First-principles data

Ti$_{2}$WO$_{6}$ in P-31m, (10-10) face, 8.6 Å film; GGA-PBEsol; net magnetization: 0.18 μB/atom
BiFeBa$_{2}$O$_{6}$ in Fm-3m, (110) face, 5.8 Å film; HSE06 (remark: not the ground state); net magnetization: 0.30 μB/atom
Sr2CuOsO6 in I4/m; HSE06; net magnetization: 0.30 μB/atom
Cu$_{2}$Ag$_{3}$Co in C2/m, (100) face, 12.3 Å film; HSE06; net magnetization: 0.32 μB/atom
NiI$_{3}$ in R-3; r2SCAN+rVV10; net magnetization: 0.25 μB/atom
VZr$_{2}$Te$_{4}$ in C2/m; HSE06; net magnetization: 0.27 μB/atom
Mn$_{8}$Co$_{2}$PtFe in Pm; LDA (remark: doubtful: the run may have ended in a false, metastable or unconverged electronic or spin state); net magnetization: 0.00 μB/atom
Al$_{5}$Cu$_{4}$Rh, (110) slab, about 9 Å thick ({310} on the underlying cubic axes), with Co for the outermost Cu; GGA-PBEsol (remark: doubtful); net magnetization: 0.01 μB/atom
InAgAu$_{2}$Co in P3m1, (11-20) face, 4.3 Å film; HISS; net magnetization: 0.38 μB/atom
CuPdNi$_{2}$Mn$_{2}$ in I4/mmm; r²SCAN; net magnetization: 1.58 μB/atom
Co$_{4}$Mn in I4/m; LDA; net magnetization: 1.58 μB/atom
Zr4CoAg in #123; r²SCAN; net magnetization: 0.17 μB/atom
AlFeCr$_{2}$ in F-43m, (110) face, 6.0 Å film; mBEEF (remark: doubtful); net magnetization: 0.66 μB/atom
Co3PtNi3 in P63/m, (0001) surface, 10.2 Å film; GGA-PBEsol; net magnetization: 1.11 μB/atom
ZnCoIr$_{2}$ in I-4m2, (100) face, 9.2 Å film; r²SCAN; net magnetization: 0.40 μB/atom
PtCo$_{2}$, (110) slab, about 7 Å thick ({100} on the underlying cubic axes), with Rh for the outermost Co; LDA; net magnetization: 0.79 μB/atom
RhHfAs, (10-10) slab, about 11 Å thick (on the ordered crystal's own axes), with Cr for the outermost Hf; r²SCAN; net magnetization: 0.38 μB/atom
Pd$_{9}$Co$_{3}$V$_{8}$ in Cm; GGA-PBEsol (remark: doubtful); net magnetization: 0.06 μB/atom
Ni$_{8}$P in I4/mmm, (101) face, 9.4 Å film; WC; net magnetization: 0.31 μB/atom
FeCo4Al3 in P4/mmm; GGA-PBEsol; net magnetization: 0.64 μB/atom
Pd$_{7}$Fe$_{5}$ in C2/m, (100) face, 19.8 Å film; LDA; net magnetization: 1.43 μB/atom
CoYb$_{3}$ in Pnma, (100) face, 3.6 Å film; r²SCAN (remark: doubtful); net magnetization: 0.35 μB/atom
Fe$_{6}$ScGe$_{4}$ in R-3m, (0001) face, 19.6 Å film; vdW-DF2 (remark: not the ground state); net magnetization: 1.04 μB/atom
Fe$_{2}$Sm$_{2}$O$_{3}$Se$_{2}$ in I4/mmm; GGA-PBEsol; net magnetization: 1.82 μB/atom
UCoP2 in P4/nmm; LDA; net magnetization: 0.31 μB/atom
NpN in Fm-3m; HISS (remark: doubtful: the cells may be in different spin or electronic states, so their differences needn't come from the stated change); net magnetization: 1.64 μB/atom [lab value: saturation moment per atom = 0.7 μB (NaCl type, extrapolated to 0 K)]
TiCsTe$_{2}$ in C2/c; r2SCAN+D3(BJ); net magnetization: 0.25 μB/atom
Ga$_{2}$Pd$_{3}$Mn in P4/mmm, (110) face, 6.6 Å film; HSE06; net magnetization: 0.80 μB/atom
NpSeO$_{5}$ in P2$_{1}$/m, 2D sheet, 1 layer; HISS; net magnetization: 0.14 μB/atom
SnMnSe$_{4}$ in P2/m, 2D sheet, 2 layers; r²SCAN; net magnetization: 0.50 μB/atom
CoLa$_{2}$SrBaTe$_{2}$O$_{12}$ in R3; OFR2; net magnetization: 0.16 μB/atom
Pd$_{3}$V in P6$_{3}$/mmc; PBEsol+SOC; net magnetization: 0.27 μB/atom